Calculated properties

[r2SCAN] Ni9Al2As in P4/mmm, no. 123: highest spin moment in any atom-centred sphere = 0.35 μB
[r2SCAN] KCoHfS3 in P21/m: highest spin moment in any atom-centred sphere = 1.71 μB
[r2SCAN] CrRh6Ga in P4/mmm: highest spin moment in any atom-centred sphere = 2.29 μB
[r2SCAN] Mn2RhPt9 in P4/mmm, no. 123: highest spin moment in any atom-centred sphere = 4.11 μB
[r2SCAN+U] CaNiPdO4 in Imma, no. 74: highest spin moment in any atom-centred sphere = 1.69 μB, total energy of the lowest non-AM ordering minus that of the lowest AM ordering = -5.3 meV per magnetic atom
[r2SCAN+U] AgVF5 in C2/c, no. 15: highest spin moment in any atom-centred sphere = 0.77 μB, average spin splitting in the highest 1 eV of occupied states = 0.010 eV, average spin splitting in the lowest 1 eV of unoccupied states = 0.006 eV, total energy of the lowest non-AM ordering minus that of the lowest AM ordering = -0.2 meV per magnetic atom
[r2SCAN+U] sodium manganese trifluoride in Pnma, no. 62: highest spin moment in any atom-centred sphere = 4.25 μB, average spin splitting in the highest 1 eV of occupied states = 0.002 eV, average spin splitting in the lowest 1 eV of unoccupied states = 0.005 eV, total energy of the lowest non-AM ordering minus that of the lowest AM ordering = 3.3 meV per magnetic atom
[r2SCAN+U] NaMnVO4 in Pnma, no. 62: highest spin moment in any atom-centred sphere = 4.13 μB, total energy of the lowest non-AM ordering minus that of the lowest AM ordering = -1.2 meV per magnetic atom
[r2SCAN+rVV10] CuOF2 in C2/m, no. 12: highest spin moment in any atom-centred sphere = 0.76 μB
[r2SCAN+U] RbUCl6 in R-3m: highest spin moment in any atom-centred sphere = 1.11 μB
[r2SCAN+rVV10] Ba2FeS3 in Pnma, no. 62: highest spin moment in any atom-centred sphere = 3.19 μB, total energy of the lowest non-AM ordering minus that of the lowest AM ordering = -28 meV per magnetic atom
[r2SCAN+U+rVV10] Rb2CuHgBr6 in P2_1/c, no. 14: highest spin moment in any atom-centred sphere = 0.43 μB, total energy of the lowest non-AM ordering minus that of the lowest AM ordering = -9.5 meV per magnetic atom
[r2SCAN] Cr2N in P-31m: highest spin moment in any atom-centred sphere = 1.99 μB
[r2SCAN] CuCrZrS4 in P2, no. 3: highest spin moment in any atom-centred sphere = 2.78 μB
[r2SCAN] Mn7Ru6 in C2, no. 5: highest spin moment in any atom-centred sphere = 3.26 μB
[r2SCAN+U+rVV10] (NH4)2VF5 in Pnma, no. 62: highest spin moment in any atom-centred sphere = 1.52 μB, average spin splitting in the highest 1 eV of occupied states = 0.000 eV, average spin splitting in the lowest 1 eV of unoccupied states = 0.00 eV, total energy of the lowest non-AM ordering minus that of the lowest AM ordering = 0.0 meV per magnetic atom
[r2SCAN+U] Ra2CrNbO6 in Fm-3m: highest spin moment in any atom-centred sphere = 2.48 μB
[r2SCAN] Chevrel-phase EuMo6Se8: highest spin moment in any atom-centred sphere = 6.74 μB
[r2SCAN+rVV10] Na2ThPuSe4 in P2/m, no. 10: highest spin moment in any atom-centred sphere = 5.17 μB
[r2SCAN] Ti5In6 in Immm: highest spin moment in any atom-centred sphere = 1.07 μB
[r2SCAN] GdPd2Al3 in P6/mmm, no. 191: highest spin moment in any atom-centred sphere = 7.11 μB
[r2SCAN+rVV10] TcBr3Cl in Cc: highest spin moment in any atom-centred sphere = 1.86 μB, total energy of the lowest non-AM ordering minus that of the lowest AM ordering = -13 meV per magnetic atom
[r2SCAN] Ca2Ru5B4 in Fmmm, no. 69: highest spin moment in any atom-centred sphere = 0.72 μB
[r2SCAN] Mg3FePt4 in P4/mmm, no. 123: highest spin moment in any atom-centred sphere = 3.43 μB
[r2SCAN+U] Ba4CaMn2O9 in P321, no. 150: highest spin moment in any atom-centred sphere = 2.60 μB, average spin splitting in the highest 1 eV of occupied states = 0.006 eV, average spin splitting in the lowest 1 eV of unoccupied states = 0.004 eV, total energy of the lowest non-AM ordering minus that of the lowest AM ordering = 0.5 meV per magnetic atom
[r2SCAN] Ti3CrPd12 in P4/mmm, no. 123: highest spin moment in any atom-centred sphere = 3.53 μB
[r2SCAN+rVV10] RbGdMnSe3 in Cmcm, no. 63: highest spin moment in any atom-centred sphere = 6.99 μB, total energy of the lowest non-AM ordering minus that of the lowest AM ordering = -14 meV per magnetic atom
[r2SCAN+U] BaFeF5 in C2/c, no. 15: highest spin moment in any atom-centred sphere = 4.06 μB, total energy of the lowest non-AM ordering minus that of the lowest AM ordering = -0.5 meV per magnetic atom
[r2SCAN+rVV10] uranium dibismuthide in P4/nmm, no. 129: highest spin moment in any atom-centred sphere = 2.49 μB; vs measured: ordered moment 2.1 μB (Cu2Sb type, for U, neutron diffraction)
[r2SCAN] SrPdF5 in C2/c: highest spin moment in any atom-centred sphere = 0.49 μB, average spin splitting in the highest 1 eV of occupied states = 0.005 eV, average spin splitting in the lowest 1 eV of unoccupied states = 0.002 eV, total energy of the lowest non-AM ordering minus that of the lowest AM ordering = -0.1 meV per magnetic atom
[r2SCAN+U] FeCl2F in Pnna, no. 52: highest spin moment in any atom-centred sphere = 3.91 μB, average spin splitting in the highest 1 eV of occupied states = 0.048 eV, average spin splitting in the lowest 1 eV of unoccupied states = 0.024 eV, total energy of the lowest non-AM ordering minus that of the lowest AM ordering = 1.1 meV per magnetic atom
[r2SCAN] Fe2WAl in P4/mmm: highest spin moment in any atom-centred sphere = 2.48 μB, total energy of the lowest non-AM ordering minus that of the lowest AM ordering = -122 meV per magnetic atom